DFT results

Task: estimate the transition-state theory on rev-vdW-DF2//r2SCAN+rVV10 result for the reaction RuCp2 → C10H9Ru* + H* (by C-H scission, on the surface's metal atoms; RuCp2 = bis(cyclopentadienyl)ruthenium) on clean TiN (100) facet (1.16 nm² cell, gas at 10 Pa) (remark: this method missed its lab check on sticking probabilities; a structure isn't fully relaxed).
Answer: base-10 logarithm of the reverse rate coefficient in s⁻¹ at 250 °C 12.3

Task: estimate the transition-state theory on optB88-vdW//r2SCAN+rVV10 result for the reaction HfCl4 → HfCl3* + Cl* at a full inhibitor layer of butyl(dimethylamino)dimethylsilane (bound by SiMe2(nBu)(NMe2) → SiC8H20N* + ½ H2; 2.0 per nm²) on clean W(110) (1.48 nm² cell, gas at 10 Pa) (remark: not checked against measurements; from a constrained structure, not a true saddle; the inhibitors move aside, over an unknown barrier; the top may be a constrained point on the way into the layer; with estimated vibrations).
Answer: base-10 logarithm of the reverse rate coefficient in s⁻¹ at 250 °C 6.7 and log10 of forward reaction events per site per second at 250 °C, disregarding the reverse reaction 4.1

Q: What does transition-state theory on optB88-vdW//r2SCAN+rVV10 give for the reaction [C2H3O2]* + TiCl4 → Cl* + [C2H3O2]TiCl3* at a full inhibitor layer of acetic acid (bound by AcOH → C2H3O2* + ½ H2; 7.6 per nm²) on clean Ru(0001) (1.57 nm² cell, gas at 10 Pa) (remark: not checked against measurements; a chelated product may be lower; a product has no bond to the surface, and might desorb; with estimated vibrations)?
A: The base-10 logarithm of the reverse rate coefficient in s⁻¹ at 250 °C is -10.5.

Task: estimate the transition-state theory on HSE06-D3(BJ)//r2SCAN+rVV10 result for the reaction MoF6 → MoF5* + F* at a full inhibitor layer of trimethoxy(propyl)silane (bound by Si(nPr)(OMe)3 + H* → SiC5H13O2* + CH4O; 2.8 per nm²), less one molecule per cell, on amorphous SiO2 with 4.1 OH per nm² (1.45 nm² cell, gas at 10 Pa) (remark: not checked against measurements; a product has no bond to the surface, and might desorb; an unconfirmed saddle; one patch of a glass that a learned potential made; the slab has a lower form; with estimated vibrations).
Answer: base-10 logarithm of the reverse rate coefficient in s⁻¹ at 400 °C -0.6

Task: estimate the transition-state theory on optB88-vdW//r2SCAN+rVV10 result for the reaction C5H7O2* + H2O → Hacac + OH* at a full inhibitor layer of acetylacetone (enol) (bound by Hacac → C5H7O2* + ½ H2; 3.3 per nm²) on clean Mo(110) (1.54 nm² cell, gas at 10 Pa) (remark: r2SCAN+rVV10 missed its lab check on layers' densities and losses; a higher saddle may lie on the way; the reference surface relaxed to a lower form; with estimated vibrations).
Answer: base-10 logarithm of the reverse rate coefficient in s⁻¹ at 250 °C 10.7 and log10 of the reaction probability per surface collision at 250 °C -12.0

Q: What does transition-state theory on rev-vdW-DF2//r2SCAN+rVV10 give for the reaction O-H* + Hf(NMe2)4 → O-Hf(NMe2)3* + HNMe2 (Hf(NMe2)4 = tetrakis(dimethylamido)hafnium) at a full inhibitor layer of (dimethylamino)trimethylsilane (bound by SiMe3(NMe2) + H* → SiC3H9* + C2H7N; 2.5 per nm²) on amorphous HfO₂ with 6.7×10¹⁴ OH/cm² (1.19 nm² cell, gas at 10 Pa) (remark: not checked against measurements; a surface atom is drawn up, over an unknown barrier; one patch of a glass that a learned potential made; the top may be a constrained point on the way into the layer; with estimated vibrations)?
A: The base-10 logarithm of the reverse rate coefficient in s⁻¹ at 250 °C is 6.0.